CrMo₂S₂Se₄ [P3m1], -2% biaxial strain in the (0001) plane by HSEsol (remark: not the ground state; doubtful: the gap is so narrow that the bands may be crossed or inverted) => computed band gap 0.06 eV